Within r2SCAN, ZrNi4Ru in F-43m is found to have a stiffness matrix element C11 of 319 GPa, a stiffness matrix element C12 of 144 GPa and a stiffness matrix element C44 of 107 GPa. AgZnVO4 in I-4 was studied in r2SCAN, where its stiffness matrix element C16 equals -0.9 GPa.